According to rev-vdW-DF2, the reaction Rh(cod)Cp(g) + 13/2 N2H4(g) → Rh(s) + 13 HCN(g) + 15 H2(g) (cod: 1,5-cyclooctadiene) (remark: this method missed its lab check, putting depositions too far uphill) has an electronic reaction energy of 15.48 eV, a reaction free energy with each gas at 1 bar (200 °C) of -2.65 eV, a reaction free energy with each gas at 1 bar (300 °C) of -5.56 eV and a reaction free energy with each gas at 1 bar (400 °C) of -8.52 eV.

According to RPBE//rev-vdW-DF2, the reaction WOF4(g) + 5 SiH3N(CH3)2(g) → WSi2(s) + 5 CH3NCH2(g) + 2 SiF2(g) + SiO(g) + 10 H2(g) (remark: this method missed its lab check, putting depositions too far uphill) has an electronic reaction energy of 6.68 eV, a reaction free energy with each gas at 1 bar (200 °C) of -1.94 eV, a reaction free energy with each gas at 1 bar (300 °C) of -3.47 eV and a reaction free energy with each gas at 1 bar (400 °C) of -5.00 eV.

According to r2SCAN+rVV10//rev-vdW-DF2, the reaction Ru(CH2CHCHCH2)(CO)3(g) + 2 H2(g) → Ru(s) + 3/2 C2H4(g) + 3 CO(g) + CH4(g) (remark: this method missed its lab check, putting depositions too far uphill) has an electronic reaction energy of 1.60 eV, a reaction free energy with each gas at 1 bar (200 °C) of -0.26 eV, a reaction free energy with each gas at 1 bar (300 °C) of -0.66 eV and a reaction free energy with each gas at 1 bar (400 °C) of -1.05 eV.

According to RPBE//rev-vdW-DF2, the reaction MoH2Cp2(g) + 20 N2O(g) → Mo(s) + 10 CO2(g) + 6 H2(g) + 20 N2(g) (remark: this method missed its lab check, putting depositions too far uphill) has an electronic reaction energy of -48.04 eV, a reaction free energy with each gas at 1 bar (200 °C) of -59.87 eV, a reaction free energy with each gas at 1 bar (300 °C) of -61.97 eV and a reaction free energy with each gas at 1 bar (400 °C) of -64.12 eV.

At the r2SCAN+rVV10//rev-vdW-DF2 level, the reaction 3 Mo(N(CH3)2)4(g) + SiH3CH3(g) → Mo3Si(s) + 12 CH3NCH2(g) + 7 H2(g) + CH4(g) (remark: this method missed its lab check, putting depositions too far uphill) shows an electronic reaction energy of 9.37 eV, a reaction free energy with each gas at 1 bar (200 °C) of -3.58 eV, a reaction free energy with each gas at 1 bar (300 °C) of -5.86 eV and a reaction free energy with each gas at 1 bar (400 °C) of -8.15 eV.

According to rev-vdW-DF2, the reaction Mo((CH3)3CN)2(N(CH3)2)2(g) + 2 SiH3CH3(g) → MoSi2(s) + 2 CH3C(CH2)CH3(g) + 2 CH3NCH2(g) + 2 HCN(g) + 7 H2(g) (remark: this method missed its lab check, putting depositions too far uphill) has an electronic reaction energy of 6.40 eV, a reaction free energy with each gas at 1 bar (200 °C) of -1.24 eV, a reaction free energy with each gas at 1 bar (300 °C) of -2.56 eV and a reaction free energy with each gas at 1 bar (400 °C) of -3.90 eV.

According to r2SCAN+rVV10//rev-vdW-DF2, the reaction Ni(tmeda)Cl2(g) + 3/2 Si2H6(g) → NiSi2(s) + tmeda(g) + SiCl2(g) + 9/2 H2(g) (tmeda: tetramethylethylenediamine) (remark: this method missed its lab check, putting depositions too far uphill) has an electronic reaction energy of -0.12 eV, a reaction free energy with each gas at 1 bar (200 °C) of -2.77 eV, a reaction free energy with each gas at 1 bar (300 °C) of -3.25 eV and a reaction free energy with each gas at 1 bar (400 °C) of -3.74 eV.

At the RPBE//rev-vdW-DF2 level, the reaction Ir(EtCp)(chd)(g) + 69/2 N2O(g) → Ir(s) + 13 CO2(g) + 69/2 N2(g) + 17/2 H2O(g) (chd: 1,3-cyclohexadiene) (remark: this method missed its lab check, putting depositions too far uphill) shows an electronic reaction energy of -84.69 eV, a reaction free energy with each gas at 1 bar (200 °C) of -101.06 eV, a reaction free energy with each gas at 1 bar (300 °C) of -104.15 eV and a reaction free energy with each gas at 1 bar (400 °C) of -107.30 eV.

According to rev-vdW-DF2, the reaction Sc(Me-amd)3(g) + 3 AlH3(N(CH3)3)(g) → Al3Sc(s) + 3 N(CH3)3(g) + 3 CH3CHNCH3(g) + 3 HCN(g) + 6 H2(g) (Me-amd: N,N'-dimethylacetamidinate) (remark: this method missed its lab check, putting depositions too far uphill) has an electronic reaction energy of 8.18 eV, a reaction free energy with each gas at 1 bar (200 °C) of 0.21 eV, a reaction free energy with each gas at 1 bar (300 °C) of -1.26 eV and a reaction free energy with each gas at 1 bar (400 °C) of -2.73 eV.

At the RPBE//rev-vdW-DF2 level, the reaction 1/2 [CoCl2]2(g) + 6 SiH3Cl(g) → CoSi2(s) + 4 SiCl2(g) + 9 H2(g) (remark: this method missed its lab check, putting depositions too far uphill) shows an electronic reaction energy of 2.11 eV, a reaction free energy with each gas at 1 bar (200 °C) of -1.87 eV, a reaction free energy with each gas at 1 bar (300 °C) of -2.60 eV and a reaction free energy with each gas at 1 bar (400 °C) of -3.34 eV.

According to rev-vdW-DF2, TaSi2(s) formation via TaCl5(g) + 9/2 Si2H6(g) → TaSi2(s) + 5/2 SiCl2(g) + 9/2 H2(g) + 9/2 SiH4(g) (remark: this method missed its lab check, putting depositions too far uphill) has an electronic reaction energy of 1.18 eV, a reaction free energy with each gas at 1 bar (200 °C) of -2.41 eV, a reaction free energy with each gas at 1 bar (300 °C) of -3.08 eV and a reaction free energy with each gas at 1 bar (400 °C) of -3.74 eV.